First-principles data

Task: estimate the harmonic transition-state theory on optB88-vdW//rev-vdW-DF2 result for the reaction MoO* → Mo* + O* on Mo(111) (remark: the same calculation in rev-vdW-DF2 missed its lab check on barriers).
Answer: lg(k_fwd/s⁻¹) at 200 °C 3.9, lg(k_fwd/s⁻¹) at 300 °C 5.5, lg(k_fwd/s⁻¹) at 400 °C 6.6 and log10 of the reverse rate constant in s⁻¹ at 300 °C, per site at unit coverages 7.3

Q: What does harmonic transition-state theory on optB88-vdW//rev-vdW-DF2 give for (C2H5)C5H5(a) → (C2H5)C5H4(a) + H(a) on ruthenium (0001) (EtCpH: 1-ethylcyclopentadiene) (remark: the same calculation in rev-vdW-DF2 missed its lab check on barriers)?
A: The lg(k_fwd/s⁻¹) at 200 °C is 11.1, the lg(k_fwd/s⁻¹) at 300 °C is 11.6, the lg(k_fwd/s⁻¹) at 400 °C is 12.0, the log10 of the reverse rate constant in s⁻¹ at 300 °C, per site at unit coverages is 4.5 and the base-10 logarithm of the reactive sticking coefficient at 300 °C is 0.0.

Task: estimate the harmonic transition-state theory on optB88-vdW//rev-vdW-DF2 result for the reaction SiHCl* → SiH* + Cl* on Rh(111) (remark: the same calculation in rev-vdW-DF2 missed its lab check on barriers).
Answer: lg(k_fwd/s⁻¹) at 200 °C 11.7, lg(k_fwd/s⁻¹) at 300 °C 11.9, lg(k_fwd/s⁻¹) at 400 °C 12.0 and log10 of the reverse rate constant in s⁻¹ at 300 °C, per site at unit coverages 8.5